DFT results

compound  system  theory  remark  length of the H atom's shortest bond, to N [Å]  Bader charge of the H atom [e]
interstitial H in a stack of monoclinic HfO₂(010) between TiN(001) electrodes with 3.7 extra O per nm²  2.7 Å inside the electrode from interface 1, 9.4×10¹³ per cm²  DFT (r2SCAN)  one site in one model  1.04  0.18